Computed values

According to r²SCAN, ZnSnGe$_2$O$_6$ (space group C2/c, No. 15) has a calculated E$_{gap}$ of 2.65 eV.